With r2SCAN+D4, we obtain for La3In4I (space group I4/mcm, tetragonal) a near-Fermi-level density of states (DOS, window half-width ≈ 0.4 eV) of 0.409 states/eV per atom.

Calculations on Ni4Al3Sn (space group Im-3m, cubic) with DFT (r2SCAN) yield a near-Fermi-level density of states (DOS, window half-width ≈ 0.4 eV) of 0.369 states/eV per atom.

Calculations on the neutral Re vacancy (V(Re)) in Ti4NbReIr2 (space group R-3m, rhombohedral) (32-atom cell) with DFT (LDA) yield a near-Fermi-level density of states (DOS, window half-width ≈ 0.4 eV) of 0.743 states/eV per atom.

Calculations on a neutral Se-on-S antisite defect (Se(S)) (site 3 of 3) in Zr2S3Se (space group P3m1, trigonal) (24-atom cell) with DFT (r2SCAN) yield a near-Fermi-level density of states (DOS, window half-width ≈ 0.4 eV) of 0.136 states/eV per atom.